Simulation summary

Task: estimate the vdW-DF-cx result for BaSrMg₄Cu₂In₂ (P4mm) (m/n superlattice, m = 1, n = 1) (remark: doubtful: it includes the strain energy of another functional's geometry).
Answer: formation energy -0.18 eV/atom

Task: estimate the MACE-MPA-0+D3(BJ) (machine-learned potential) result for LiLa₂AuO₂Te₂ (P4̄m2).
Answer: formation energy -2.19 eV/atom